First-principles data

Compound, Symmetry, Case, measured, Theory, Remark, Result
MnFe, "P4/mmm, tetragonal", -, -, MEAM (force field), -, volume 12.1 Å³/atom
In₄AlP₃As₂, "R3m, rhombohedral", -, -, DFT-HSE06, -, calculated E_g 1.02 eV
MnBi₂Se₂Te₂, "R3̄m, rhombohedral", "two-dimensional (2D) nanosheet, 1 monolayer", -, PET-OMat-S+D3(BJ) (machine-learned potential), -, E_form -0.22 eV per atom
ordered Mo₀.₅W₀.₅S₂, "P6̄m2, hexagonal", "chromium dopant on a tungsten site (Cr_W), 1-in-4 doping, with +1.6% equibiaxial strain parallel to (0001)", -, rev-vdW-DF2, doubtful, unit-cell edge length a 3.219 angstrom; c lattice constant 12.22 angstrom; average bond length at the dopant site (6 nearest neighbors) 2.354 angstrom; atomic volume change ΔΩ/Ω_0 -0.564 %
ordered Sn₀.₅Si₀.₅O₂, "P2, monoclinic", "indium dopant on a tin site (In_Sn) (site 2 of 2), site fraction 1/6", -, DFT-PBEsol, -, total magnetic moment per cell 1 Bohr magnetons; maximum local spin moment 0.106 Bohr magnetons
ordered GaSe₀.₂₅S₀.₇₅, "P3m1, trigonal", "neutral selenium antisite on the sulfur site (Se_S) (site 1 of 3), 32-atom supercell, elemental reference states", -, PET-OMat-S+D3(BJ) (machine-learned potential), -, ΔE_f 0.35 eV
CdHgS2, P3m1, "(11-20) surface, 6.2 Å film", -, DFT-PBEsol, -, conduction band minimum below the vacuum level 4.27 eV
ordered Mo₀.₅W₀.₅Se₂, "P6̄m2, hexagonal", "bismuth dopant on a selenium site (Bi_Se) (next to 3 Mo), site fraction 1/16", -, PBE+D3(BJ), doubtful, total magnetic moment per cell 0.382 Bohr magnetons; maximum local spin moment 0.044 Bohr magnetons
ZrB2, -, "(11-20) film, about 9 Å thick", -, DFT (LDA), -, electron work function 4.17 eV
ordered Sb₂Se₁.₂₅S₁.₇₅, "Pm, monoclinic", -, -, PBE+D3(BJ), -, conduction-band effective mass 0.35 m0
ordered CdS₀.₅Se₀.₅(112̄0) surface, "P3m1, trigonal", film thickness 6.3 Å, -, DFT-PBEsol, -, conduction band minimum below the vacuum level 4.06 eV
BiSbP₂O₁₀, "P1̄, triclinic", -, -, DFT-PBE, -, volume 13.6 Å³/atom
zinc-blende Si₀.₅Ge₀.₅(110) surface, -, "13.8 Å slab, dangling bonds saturated with H", -, DFT-PBE, -, conduction band minimum below the vacuum level 3.43 eV
CaF2-type CoSi₂(110) surface, -, film thickness 3.8 Å, -, DFT-PBEsol, -, mean nearest-neighbor separation 2.274 angstrom; film thickness measured between the outermost atomic centers 2.028 angstrom; shortest interatomic distance d_min 2.274 angstrom
LuScO₃, "P3m1, trigonal", "titanium dopant on a scandium site (Ti_Sc), site fraction 1/6", -, MACE-MPA-0 (machine-learned potential), -, substitutional energy 1.60 eV
Th3Sc, Pm-3m, -, -, PET-MAD-S 1.6 (machine-learned potential), -, volume 28.6 Å³/atom
TiNbC2, R-3m, -, -, WC, -, average DOS within approximately ±0.4 eV of the Fermi level 0.319 states/eV per atom
alpha-quartz SiO2, P3221, "(0001) surface, 5.5 Å film", "bulk SiO2 (α-quartz, P3121): band gap 8.9 eV", HSE06@PBE, -, calculated E_g 5.32 eV
zinc-blende CdTe, -, -, "shear modulus 14.2 GPa, Young's modulus 37 GPa (zincblende), C11 53.51 GPa (zincblende, 298 K), C12 36.7 GPa (cubic), C44 19.6 GPa (zincblende, 77 K), Poisson's ratio 0.41 (zincblende)", AM05, -, arithmetic mean of the Voigt and Reuss shear moduli 14.44 GPa; isotropic Young's modulus in the Voigt–Reuss–Hill (VRH) scheme 38.54 GPa; elastic stiffness constant C11 50.50 GPa; elastic stiffness constant C12 32.83 GPa; elastic stiffness constant C44 20.08 GPa; Hill-averaged Poisson ratio 0.334
MoSi₃C₄, "P3m1, trigonal", -, -, MACE-MPA-0 (machine-learned potential), without LO-TO splitting, maximum zone-center phonon frequency (no LO-TO splitting) 809 cm⁻¹
CaIrO3-type MgGeO₃, -, "neutral vacant magnesium site (Va_Mg), supercell of 30 atoms", -, DFT-PBEsol, -, total magnetic moment per cell 2.001 Bohr magnetons; maximum local spin moment 0.306 Bohr magnetons
HfGeSi₄N₈, "I4̄, tetragonal", "neutral germanium antisite on the silicon site (Ge_Si), 28-atom supercell, elemental reference states", -, DFT-PBE, doubtful: it includes the strain energy of another functional's geometry, ΔE_f 2.60 eV
Fe4MnPdPt2Ni8, Fmm2, -, -, DFT-PBEsol, -, average DOS within approximately ±0.4 eV of the Fermi level 0.965 states/eV per atom; spin polarization ratio near the Fermi energy -43.48 %; maximum local spin moment 3.158 Bohr magnetons; mixing enthalpy with respect to Pmm2 Fe₂PdPtNi₄ and Pmm2 Fe₂MnPtNi₄ 4.913 meV/atom
TiIrO₄(010) surface, "Cmmm, orthorhombic", film thickness 9.7 Å, -, DFT-PBEsol, -, mean nearest-neighbor separation 1.927 angstrom; film thickness measured between the outermost atomic centers 8.924 angstrom; shortest interatomic distance d_min 1.819 angstrom